Formula	Space group	System	Method	Remark	Result	measured
the reaction Si2Cl6* → 2 SiCl3* on Si-terminated NbSi2(10-12) precovered with 7.8 Cl per nm²	-	1.53 nm² cell	harmonic transition-state theory on RPBE//rev-vdW-DF2	the surface itself rearranges; the layer rearranges into a lower form than its reference; counts from the reactant's rearranged layer; the top may be too high, as its layer is in a higher form than the reactant's; only an estimate, as no saddle converged; may be too fast, as any rise to the separated fragments isn't counted; the reactant is unbound in this method, so this means little	log10(k_1/s⁻¹), forward step, T = 200 °C -46.7; log10(k_1/s⁻¹), forward step, T = 300 °C -36.1; log10(k_1/s⁻¹), forward step, T = 400 °C -28.6	-
water-induced Si–Ge bond scission in aqueous Si(GeH3)(OH)2-GeH3 (a molecular model of SiGe)	-	pure water, 4 explicit water molecules added, via the associative pathway	ωB97M-V/SMD//B3LYP-D4	this method missed its lab check; ωB97M-V's barriers for Ge and SiGe are far above those from measured etch rates	ΔE‡_elec(gas) contribution to ΔG‡ (25 °C) 58.7 kJ/mol; implicit solvation contribution to the free energy barrier at 25 °C -37.6 kJ/mol; ZPE contribution to ΔG‡ at 25 °C -2.8 kJ/mol; thermal correction to ΔH‡ at 25 °C (ZPE not included) -2.7 kJ/mol; −TΔS‡ at 25 °C 53.8 kJ/mol	-
amorphous InGaZnO4 with 6.9 OH per nm²	-	reaction O-H* + InCp → O-In* + CpH (first ligand exchange), 1.16 nm² cell	HSE06-D3(BJ)//r2SCAN+rVV10	not checked against measurements; a ligand has slipped in that state; one patch of a glass that a learned potential made	initial-state adsorption energy ΔE_ads (negative if energetically favourable) -0.92 eV	-
SiO2/Si0.75Ge0.25(110) strained to Si	-	Si atom (bonded to 1 F at 1.58 Å and 3 O at 1.60 to 1.61 Å; bonded to the added F; 5.9 Å into the amorphous SiO2 from the interface) at an O dangling bond (backed by one Si) with F in place of the O (charge 0; 5.8 Å into the amorphous SiO2 from the interface) in a stack	HSE06 ΔSCF	atoms' shifts narrowly missed their lab check; one small model of the interface; the frozen core made Si's shifts 12% too large in test molecules	Si 2p core-level shift relative to the same atom in the defect-free structure 0.52 eV	-
silicon-I	-	defect pair of the H interstitial and a substitutional Ag dopant, charge 0, spin 1, about C3v symmetry, nucleus: Si with 4 Si at 2.34 to 2.36 Å, 5.81 Å from the atom with the most spin, mean of 3 alike	PBEsol on HSE06 geometries	not fully relaxed	net spin within the atom's Voronoi cell 0.011 electrons	-
a-InGaO (In:Ga = 1:2)	-	O atom (bonded to 3 In and 1 Ga; 2.97 Å from the defect) at interstitial H (charge -1; as a hydroxyl; nearest metals Ga at 2.3 Å, Ga at 2.5 Å, Ga at 2.5 Å, Ga at 2.6 Å and In at 3.0 Å)	HSE06 on r2SCAN geometries	such values missed their lab check; a learned potential made the glass; metals trap two of the electrons, and in HSE06 such forms are almost never as stable as charge +1; includes a lasting rearrangement of the glass	¹⁷O quadrupole coupling C_Q (eQV_zz/h) 2.67 MHz	-
CdF2(111)	-	ligand transfer F* + AlCl(CH3)2 → Cl* + AlF(CH3)2, which hands Cl to a top Cd atom (originally bonded to 7 F), periodic surface cell, 1.50 nm² in area	HSE06-D3(BJ)//r2SCAN+rVV10	r2SCAN+rVV10 missed its lab check on barriers; no saddle was found	reaction barrier with respect to the adsorbed reactant 1.00 eV	-
gas-phase oxidative addition Ir(EtCp) + SiHCl3 → IrH(SiCl3)(EtCp)	-	-	collision theory for hard spheres 5 Å across	not checked against measurements; no saddle was found, and the real rate may be far lower; needs a change of spin, so may be far slower; may be far slower at low pressure	log10 of the upper limit to the high-pressure rate constant (cm³ molecule⁻¹ s⁻¹) for the singlet pathway at 100 °C -9.6; log10 of the upper limit to the high-pressure rate constant (cm³ molecule⁻¹ s⁻¹) for the singlet pathway at 200 °C -9.6; log10 of the upper limit to the high-pressure rate constant (cm³ molecule⁻¹ s⁻¹) for the singlet pathway at 300 °C -9.5; log10 of the upper limit to the high-pressure rate constant (cm³ molecule⁻¹ s⁻¹) for the singlet pathway at 400 °C -9.5	-
MoI4* → MoI3* + I* on tetragonal MoSi2(112), Si-terminated, 6.5 CH3 nm⁻² precoverage	-	slab area 1.24 × 10⁻¹⁴ cm² per cell	rev-vdW-DF2	the layer has a lower arrangement that the search missed; the barrier may be far too high, as the path may not begin at the reactant's lowest pose; the surface itself rearranges; the layer rearranges into a higher form than its reference, and a lower one may exist; close to its periodic image, so may depend on the cell's size; may include a further rebuilding of the surface; getting through the layer probably has a higher barrier	Mo-I bond length in the transition state (breaking bond) 3.42 Å; magnitude of the imaginary frequency at the transition state in the rigid-slab approximation 37 cm^-1; net adsorbate charge at the transition state from Bader analysis -0.75 e; zero-point energy correction to the forward activation energy 0.00 eV	-
YAG (YAG)	Ia-3d	Ba-on-Al substitution, Wyckoff position 24d, 4 O neighbors, mean distance 1.77 Å, chemical potentials referenced to the elemental phases (Δμ_i = 0)	HSE06	not checked against measurements	defect formation energy at the valence band maximum (q = +1) 5.56 eV	-
the reaction Rh(CH2CHCH2)(CO)2* + O* → Rh(CH2CHCH2)(CO)* + CO2* on Rh(111) precovered with 7.9 O per nm²	-	1.01 nm² cell	rev-vdW-DF2	this method missed its lab check on clean surfaces' barriers; the layer rearranges into a higher form than its reference, and a lower one may exist; the search may have missed a lower arrangement of the layer; the clean surface's value is doubtful	transition-state destabilization relative to the clean surface, both energies referenced to the gas (positive = less stable) 1.96 eV	-
ordered Hf0.5Zr0.5O2	Pc	defect pair of a Ta-on-Hf substitution and a La-on-Hf substitution, polar orthorhombic phase, Hf and Zr in alternate (001) planes, charge +1, spin 1/2, about C1 symmetry, nucleus: O with 2 Hf at 2.03 to 2.15 Å and 1 Zr at 2.16 Å, 4.55 Å from the atom with the most spin	r2SCAN on HSE06 geometries	a lower, rearranged state exists; in a test radical the isotropic part was over 25% off the all-electron value	isotropic ¹⁷O hyperfine constant A_iso -5.45 MHz; ¹⁷O dipolar hyperfine coupling T (A∥ = a_iso + 2T) -5.60 MHz	-
rhombohedral PZT 50/50	R3m	Ag-on-Ti substitution	r2SCAN with HSE06 band edges	-	highest stable defect charge state 1 e; q_min (lowest stable charge state) -3 e	-
a-In–Ga–Zn–O with cation ratio In:Ga:Zn = 2:1:3	-	Zn atom (bonded to 4 O; 3.77 Å from the defect) at interstitial H (charge -1; as a hydroxyl; nearest metals Zn at 2.5 Å, Ga at 2.7 Å, Zn at 2.7 Å, In at 2.9 Å and In at 2.9 Å)	HSE06 on r2SCAN geometries	such values missed their lab check; a learned potential made the glass; it may ionize in a larger cell; metals trap two of the electrons, and in HSE06 such forms are almost never as stable as charge +1; includes a lasting rearrangement of the glass	nuclear quadrupole coupling constant C_Q of ⁶⁷Zn 31.4 MHz	-
monoclinic HfO2	P21/c	F on O's site next to Lu on Hf's site, charge -1, spin 1/2, on the O site with 3 Hf at a mean 2.08 Å, about C1 symmetry, nucleus: Hf with 7 O at 2.05 to 2.24 Å, 3.38 Å from the atom with the most spin	HSE06	hardly checked against measurements for such a metal; the orbital term is left out, and may be large; the isotropic part lacks core polarization	¹⁷⁷Hf Fermi contact hyperfine interaction 19.0 MHz; ¹⁷⁷Hf anisotropic hyperfine parameter b (A∥ = a + 2b) -0.96 MHz	-
adsorbate-free Au(111)	-	Ti atom (in Cl3Ti; bonded to 3 Cl, and to 3 Au of the surface) of the adsorbed product of the step TiCl4 → TiCl3* + Cl*, surface coverage 0.86 nm⁻²	r2SCAN+rVV10	the real surface's full reconstruction is left out; the product may have lower forms	length of the shortest titanium–chlorine bond 2.19 Å; longest Ti–Cl bond length 2.20 Å; shortest adsorbate–surface Ti–Au distance 2.75 Å; max. Ti-Au bond length (adsorbate-substrate) 2.89 Å; Δz above the uppermost heavy atom of the adsorbate-free surface 2.3 Å	-
gaseous Sb(CF3)2	-	name: bis(trifluoromethyl)antimony	binary-encounter-Bethe (BEB) theory on Hartree-Fock orbitals with an ωB97M-V threshold	this method missed its lab check	peak total electron-impact ionisation cross-section 11.6 Å²	-
WC	P-6m2	Ar migration by the interstitial mechanism, at rest Ar takes a site of C and pushes that atom out, in the fastest direction, nearly isotropic, under 1 bar of Ar, as if the solution stayed dilute and no compound formed	r2SCAN+rVV10 + harmonic transition-state theory on rescaled r2SCAN geometries and vibrations	not checked against measurements; the small cell strains the interstitial, raising its energy; the small cell strains the saddle, raising its energy	base-10 logarithm of the permeability in atoms per meter per second at 100 °C -247.2; base-10 logarithm of the permeability in atoms per meter per second at 400 °C -130.2; base-10 logarithm of the permeability in atoms per meter per second at 800 °C -75.9	-
α-alumina	R-3c	vanadium-on-Al substitution, q = +2, defect density 1×10²⁰ cm⁻³, without phonon-carrier scattering, orientational average	r2SCAN + T-matrix and Boltzmann transport	this method missed its lab check on dopants that give free carriers; the defect's scattering is probably a little low	decrease in the lattice contribution to the thermal conductivity at room temperature 18 %; increase in thermal resistivity at room temperature 5.6 m K/kW	-
a-In–Ga–Zn–O with cation ratio In:Ga:Zn = 2:3:1	-	O atom (bonded to 2 In and 1 Ga at 1.93 to 2.08 Å), undefected host, quenched structure no. 8	r2SCAN with semicore states	such values missed their lab check; a learned potential made the glass	¹⁷O quadrupole coupling C_Q (eQV_zz/h) -4.95 MHz	-
h-boron nitride	P63/mmc	defect pair of a C-on-B substitution and a C-on-B substitution, at the measured lattice, charge +1, spin 1/2, about C2v symmetry, nucleus: N with 2 C at 1.39 Å and 1 B at 1.52 Å, 1.39 Å from the atom with the most spin	r2SCAN on HSE06 geometries	in a test radical the isotropic part was over 25% off the all-electron value	isotropic part of the nitrogen-14 hyperfine tensor -11.5 MHz; dipolar hyperfine coupling T of ¹⁴N (A∥ = A_iso + 2T) -2.85 MHz	-
a-In–Ga–Zn–O with cation ratio In:Ga:Zn = 5:1:6	-	nearest metal to an H on metal at interstitial H (charge -1)	LAK on r2SCAN geometries	such values missed their lab check; a learned potential made the glass; some sites include a lasting rearrangement of the glass; most sites probably have a lower form	mean absolute ⁶⁷Zn quadrupolar coupling constant C_Q over 18 sites where that atom is Zn 20.2 MHz; minimum magnitude of the ⁶⁷Zn quadrupolar coupling constant C_Q over 18 sites where that atom is Zn 9.2 MHz; 18-site maximum of the magnitude of C_Q = eQV_zz/h for Zn-67 where the atom in question is Zn 29.9 MHz; SD (1σ) of abs(C_Q) for ⁶⁷Zn over 18 Zn sites 6.6 MHz; mean magnitude of the nuclear quadrupole coupling constant C_Q of ⁶⁷Zn over the 14 sites bonded to 3 O and 1 H 21.0 MHz; mean magnitude of the nuclear quadrupole coupling constant C_Q of ⁶⁷Zn over the 4 sites bonded to 4 O and 1 H 17.4 MHz	-
lanthanum-doped wurtzite ZnO (4.17% of the cation sites) with 2.08% compensating cation vacancies	-	zero stress, single Zn45La2O48 SQS, homogeneous polarization switching via the nonpolar h-BN-like phase	r2SCAN+rVV10	this method missed its lab check; real films switch at far lower fields	intrinsic coercive field from the maximum slope of the switching path, forward 17.6 MV/cm; homogeneous-switching coercive field from the path's steepest slope, backward 19.1 MV/cm	-
a-Hf0.5Zr0.5O2-coated a-SiO2	-	Si atom (bonded to 4 O at 1.58 to 1.65 Å; 3.3 Å from the defect's centre; 0.7 Å into the amorphous SiO2 from the interface) at interstitial H (charge -1; 0.5 Å into the amorphous SiO2 from the interface) in a stack	HSE06 ΔSCF	atoms' shifts narrowly missed their lab check; one small model of the interface; includes a wider rearrangement of the stack; the frozen core made Si's shifts 12% too large in test molecules	Si 2p core-level shift relative to the same atom in the defect-free structure 0.40 eV	-
SiH2Cl2/Si-terminated TaSi2(10-12) with an Br precoverage of 7.9 nm⁻²	-	slab area 1.53 × 10⁻¹⁴ cm² per cell	rev-vdW-DF2	this method missed its lab check on clean surfaces; the surface itself rearranges; an adsorbed state may be short-lived; it may split as it lands; the layer has a lower arrangement that the search missed; may include a further rebuilding of the surface	binding energy to the surface (negative if bound) -0.32 eV	-
a-InZnO (In:Zn = 1:2)	-	O atom (bonded to 3 In and 1 Zn at 2.05 to 2.18 Å), undefected host, quenched structure no. 5	r2SCAN with semicore states	such values missed their lab check; a learned potential made the glass	¹⁷O quadrupole coupling C_Q (eQV_zz/h) 2.70 MHz	-
Cu	Fm-3m	free-standing 1.14 nm thick (110) film, 9 atomic layers, with 5.5 F atoms/nm² adsorbed in an ordered layer on the top face, 300 K, current along [001]	RPBE on rescaled r2SCAN geometries	not checked against measurements	ballistic conductance per unit width at E − E_F = -0.2 eV 10.1 G₀/nm; ballistic conductance per unit width at E − E_F = -0.1 eV 11.0 G₀/nm; ballistic conductance per unit width at E − E_F = +0.1 eV 10.7 G₀/nm; ballistic conductance per unit width at E − E_F = +0.2 eV 11.2 G₀/nm	-
formation of 2 SiH3* from Si2H6* on the Si termination of HfSi(210) (cell axes ordered b < c < a)	-	-	harmonic transition-state theory on r2SCAN+rVV10//rev-vdW-DF2	the same calculation in rev-vdW-DF2 missed its lab check on barriers; an adsorbate has partly split	log10(k_1/s⁻¹), forward step, T = 200 °C 6.1; log10(k_1/s⁻¹), forward step, T = 300 °C 7.4; log10(k_1/s⁻¹), forward step, T = 400 °C 8.2	-
a-InZnO (In:Zn = 1:3)	-	O atom (neighbours Zn at 1.90 Å (which has 4 O), Zn at 1.94 Å (4 O), Zn at 1.98 Å (4 O), Zn at 2.25 Å (5 O); 2.56 Å from the defect) at interstitial H (charge -1; as H on metal; nearest metals In at 1.8 Å, Zn at 2.5 Å, Zn at 2.6 Å, Zn at 2.7 Å and Zn at 3.2 Å)	LAK on r2SCAN geometries	such values missed their lab check; a learned potential made the glass; usually not the lowest form at this charge	¹⁷O quadrupole coupling C_Q (eQV_zz/h) 2.49 MHz; quadrupolar asymmetry parameter η_Q 0.77	-
ferroelectric LiNbO3	R3c	Pb on Nb's site	r2SCAN with HSE06 band edges	spin-orbit coupling matters here, and is left out; the host's gap is unsure; this method missed its lab check	(−1/−3) thermodynamic transition level above the valence band edge 3.57 eV; (−1/−3) thermodynamic transition level below the conduction band edge 1.46 eV	-
NH3 adsorbed on Mo(321) precovered with 14.4 NH per nm²	-	1.11 nm² cell	rev-vdW-DF2	the search may have missed a lower arrangement of the layer	net QTAIM charge on the adsorbate 0.05 e; change in work function due to adsorption -0.54 eV; maximum harmonic vibrational wavenumber of the adsorbate 3435 cm^-1	-
hexagonal cobalt (3-1-20) surface	P63/mmc	unreconstructed stepped surface, (10-10) terraces with closely spaced top two planes, PBEsol minimum-energy edge termination with 7-fold coordinated Co as its least coordinated atom	LDA on rescaled PBEsol geometries	not checked against measurements	electron work function 4.85 eV	Co (hcp, P63/mmc): work function = 5 eV